Crystal, Symmetry, Case, Theory, Remark, Result
ordered W0.5Mo0.5N, Imm2, "(100)-oriented surface, 8.6 Å slab", PBE, -, workfunction 4.41 eV
BiSbSeTe2, R3m, -, PBE+D3(BJ), -, cell length a 4.238 Å; c-axis lattice parameter 29.44 Å; density ρ 7.235 g/cm^3; mean NN distance 3.013 Å; mean interlayer spacing ⟨d⟩ 9.813 Å
ordered MoS1.5Te0.5, P3m1, -, HSE03, -, calculated largest gap near E_F 0.428 eV; calculated energy separation between the highest filled and lowest empty states 0.428 eV
Cu4SO, P-43m, -, MACE-MPA-0 (machine-learned potential), -, mean atomic volume 16.5 A^3/atom
wurtzite AlP, P63mc, "Sb substituting for P, 1 in 18", PET-MAD-S 1.6 (machine-learned potential), -, energy of substitution 1.58 eV
Cr2I2ClBr3, -, sheet, r2SCAN, doubtful, electron affinity (EA) 5.01 eV
ordered AlAs0.25Sb0.75, Cm, "neutral antimony on the arsenic site, supercell of 32 atoms", PBEsol, -, average nearest-neighbor outward relaxation at the defect site 0.151 Å; largest atomic shift in the host crystal 0.157 Å
ordered W0.5Mo0.5Ge, P-3m1, "(10-10)-oriented surface, 10.9 Å slab", PBEsol, -, surface energy 1.95 J m-2
MgTaNbO6, P-421m, "(100) surface, 9.5 Å film", WC, -, electron affinity (EA) 5.02 eV
In2Ga2AsP3, R3m, "neutral arsenic monovacancy, supercell of 32 atoms", PBE, -, calculated energy separation between the highest filled and lowest empty states 0.000 eV
ZnSnCTe, R3m, "(11-20)-oriented surface, 3.8 Å slab", WC, -, calculated minimum direct energy gap 1.480 eV
CoAgCu, P2_1/m, "(010)-oriented surface, 5.4 Å slab", PBE, -, total magnetic moment per atom 0.59 Bohr magnetons per atom
Ba2SnO4, -, "(001) film, about 13 Å thick, with Pb for the outermost Ba", r2SCAN, -, electron affinity (EA) 2.43 eV
InY2AlN4, P3m1, "(11-20) surface, 9.0 Å film", RPBE, doubtful: it includes the strain energy of another functional's geometry, surface energy 0.81 J m-2
A15 V3Au, Pm-3n, "Cd substituting for Au, 1 in 8", PBEsol, -, cell length a 4.814 Å; avg. dopant–NN distance (12 neighbors) 2.718 Å; relative change in mean atomic volume 0.530 %
PbSnSTe, R3m, "neutral Pb vacancy, 28-atom cell, from the pure elements", PBE, doubtful: it includes the strain energy of another functional's geometry, energy of formation 0.72 eV
FeB-type titanium monosilicide, Pnma, "(010)-oriented surface, 7.2 Å slab", LDA, -, mean NN distance 2.420 Å; slab thickness between the outermost nuclei 5.595 Å; separation of the closest pair of atoms 2.338 Å
CdZn2S2Se, I-4m2, "(100)-oriented surface, 7.9 Å slab", r2SCAN, -, calculated minimum direct energy gap 2.289 eV
Ru2IrAg, Pmmm, "Pd substituting for Ru, 25% Pd", rSCAN, -, density of states within about 0.4 eV of the Fermi energy 1.090 states/eV per atom
SrBiTe2F, -, "neutral tellurium on the bismuth site in a sheet, supercell of 20 atoms", HSE06, doubtful, cell spin magnetic moment 0.000 μB; highest spin magnetic moment among all atomic sites 0.000 μB
GaAlAsSb, P3m1, -, PET-OMat-S+D3(BJ) (machine-learned potential), -, G_Hill 31.51 GPa; VRH-averaged elastic modulus E 80.20 GPa; stiffness matrix element C11 103.0 GPa; stiffness matrix element C12 41.78 GPa; stiffness matrix element C13 28.48 GPa; stiffness matrix element C33 125.6 GPa
InGaAlAs3, Imm2, "(100)-oriented surface, 10.3 Å slab", PBEsol, -, ionization potential 4.96 eV
orthorhombic CsPbBr3, Pnma, "(010) surface, 4.7 Å film", PBE, -, electron affinity (EA) 2.61 eV
lithium hexafluoroarsenate (LiAsF6), R-3, "neutral fluorine self-interstitial, supercell of 32 atoms", HSE06@PBE, doubtful, calculated largest gap near E_F 4.456 eV